Calculated properties

- Sc2Mg7Sn in P4/mmm: r2SCAN atomic volume 22.7 Å³/atom
- ScCo2Ge in Fm-3m, (111) surface: r2SCAN WF 3.89 eV
- KNi12Be8CdAs4 in Pmmm, #47: r2SCAN enthalpy of formation -0.37 eV per atom
- BaLa2O4 in Fd-3m, #227: r2SCAN+rVV10 enthalpy of formation -3.44 eV per atom
- Sr3ZnGaAsO4 in P4/nmm, #129: r2SCAN atomic volume 16.2 Å³/atom
- Cs5Na24 in I-43m: r2SCAN atomic volume 48.1 Å³/atom
- NaLaSe2 in I41/amd: r2SCAN+rVV10 bulk elastic modulus 44 GPa
- TaNi4Be in I4/mmm, (001) surface, no spin: r2SCAN specific surface energy 2.60 J/m2
- MgO2 in Pnnm, #58: r2SCAN+rVV10 bulk elastic modulus 144 GPa
- Ta4SeS(001) surface in P4/nmm, #129: r2SCAN+D4 WF 3.70 eV
- LiTl2In3F12(0001) surface in R-3m, #166: r2SCAN valence band maximum below the vacuum level 7.17 eV
- Ba3PtZrS6 in Cc, #9: r2SCAN atomic volume 26.6 Å³/atom